Simulation summary

HF2⁻ attack on a SiH2(OH)-Ge(SiH3)3 cluster representing SiGe with Si–Ge bond rupture in aqueous medium, with 3 extra explicit water molecules and 1 M etchant, via an associative route; r2SCAN-D4/SMD//B3LYP-D4 (remark: this method missed its lab check; rough, as its top isn't a saddle; ωB97M-V's barriers for Ge and SiGe are far above those from measured etch rates); activation free energy at 25 °C (largest rise from the reactants or any earlier minimum) 41.0 kJ/mol; lg(k/s⁻¹) per bond from Eyring theory at 25 °C and c(etchant) = 1 mol/L 5.6